First-principles data

r2SCAN gives the hafnium cobalt nickel germanide Hf4CoNi3Ge4 [I-42m] a formation energy of -0.70 eV atom⁻¹.
r2SCAN predicts that intermetallic Y2CuZn4Ga3 [P-4m2] (-1% (100) biaxial strain) has a mean atomic volume of 17.3 Å3/atom.
LDA gives HfTa2VS8 [P2/m] an average DOS within approximately ±0.4 eV of the Fermi level of 0.487 states/eV per atom, a spin polarisation of the electronic states near the Fermi level of 24.12 % and a maximum spin magnetic moment on a single atom of 1.209 μB.
PET-OMat-S (machine-learned potential) predicts that Ge3 Se5 Sn3 Te1 [P4mm] (-0.8% (001) biaxial strain) has a strain-induced change in total energy of 1.387 meV/atom and a mean in-plane normal stress in the tension-positive convention of -1.067 GPa.
r2SCAN gives As1 Ca2 Cs2 Sb1 [P4mm] a mean atomic volume of 40.5 Å3/atom.
r2SCAN predicts that intermetallic Mn5FeCo6 [Cmmm] has a formation energy of -0.16 eV atom⁻¹.
r2SCAN gives In6 N1 P2 Ti6 [C2/m] a formation energy of -0.72 eV atom⁻¹.
PET-OMAD-S (machine-learned potential) gives NbAu2 [P6/mmm] (+3% biaxial strain in the (0001) plane, other dimensions held) a strain-induced change in total energy of 41.79 meV/atom and a mean in-plane normal stress in the tension-positive convention of 12.14 GPa.
WC gives Ba1 Ca2 Si4 Sr1 Zn4 [C2/m] (remark: doubtful) an average DOS within approximately ±0.4 eV of the Fermi level of 0.283 states/eV per atom.
HSE06 gives As6 Ca4 Cu8 Ge1 Sn1 [I-42m] a mean atomic volume of 18.2 Å3/atom.
LDA predicts that the yttrium copper oxide Y2CuO4 [I4/mmm] (remark: doubtful: it includes the strain energy of another functional's geometry) has a formation energy of -3.05 eV atom⁻¹.
PET-OMat-S (machine-learned potential) predicts that the hafnium indium nitride Hf10In6N [P-31m] has a shear modulus (VRH average) of 37.71 GPa, a polycrystalline Young's modulus (Hill) of 100.6 GPa, an elastic constant C11 of 162.5 GPa, an elastic constant C12 of 82.71 GPa, an elastic constant C13 of 74.07 GPa and an elastic constant C33 of 128.9 GPa.